With LDA, we obtain for HgPbS [Pmn21] a volume of 27.3 Å³/atom.
With r2SCAN, we obtain for LiZr3 [Pmmn] a density of 5.416 g/cm³, a mean distance to the nearest neighbour of 2.979 Å, a lattice constant a of 5.109 Å, a lattice constant b of 6.177 Å, a lattice constant c of 5.452 Å and a mean distance from the Li site to its 12 nearest neighbours of 3.126 Å.
With PBEsol, we obtain for ordered Sc2In0.5Al0.5 [P-6m2, #187] (remark: without LO-TO splitting) a highest zone-center phonon of 285 cm-1.
With r2SCAN, we obtain for K2CdThTe3S [Pm, #6] a mean distance from Te to its 3 nearest neighbours of 3.083 Å and a mean distance from S to its 3 nearest neighbours of 2.910 Å.
With HSE06, we obtain for Sn2PbSi [P3m1, #156] (4.5 GPa) a calculated band gap of 0.00 eV.
With vdW-DF3-opt1, we obtain for K2AuBr2Cl2 [Cmmm, #65] ((001) in-plane biaxial strain of -1.5%) a volume of 29.0 Å³/atom.
Calculations on mercury(II) cyanamide [P2_1/c, #14] (+2.4% strain along [001], no Poisson relaxation) with rVV10 yield an energy relative to the unstrained cell of 0.963 meV/atom and a uniaxial stress, positive in tension of 0.791 GPa.
Calculations on ordered Mg0.5Zn0.5Sr [Fm-3m, #225] with WC (remark: without LO-TO splitting) yield a highest zone-center phonon of 187 cm-1.
With BEEF-vdW, we obtain for Sn3S2Se2Te2 [P3m1] (on the lattice of Pt3S2Se2Te2) a density of states within about 0.2 eV of the Fermi level of 0.322 states/eV per atom.
With r2SCAN, we obtain for LaZnGa [Imm2] a density of states within about 0.2 eV of the Fermi level of 0.461 states/eV per atom, a Drude plasma energy (mean over directions) of 1.666 eV and a resistivity times mean free path, ρλ (mean over directions) of 58.92 10⁻¹⁶ Ω m².
With DD-PBE0, we obtain for BaSrLaTaO6 [Cm, #8] a calculated smallest direct gap of 6.011 eV.
With r2SCAN, we obtain for CaZn2GaAl [Imm2] (on the lattice of LaZn2GaAl) a density of states within about 0.2 eV of the Fermi level of 0.300 states/eV per atom, a Drude plasma energy (mean over directions) of 5.990 eV and a resistivity times mean free path, ρλ (mean over directions) of 13.35 10⁻¹⁶ Ω m².